First-principles data

* bare, unpassivated amorphous InGaZnO4, surface Ga atom (bonded to 4 O, and to F of the adsorbate; 1.9 Å below the adsorbate-free surface's top heavy atom) beside reacted CF2 (split into CF (on Ga and O) and F (on Ga and Zn)), surface concentration Γ = 0.86 nm⁻²: HSE06 ΔSCF on r2SCAN+rVV10 geometries (remark: its lab check passed, but had no case like this; one small patch, and a learned potential made the glass; its calibration, in a metal, may not carry over; other products may be lower) core-level Ga 2p3/2 binding energy (from the vacuum level of the adsorbate-free surface, calibrated to one measured line) 1123.93 eV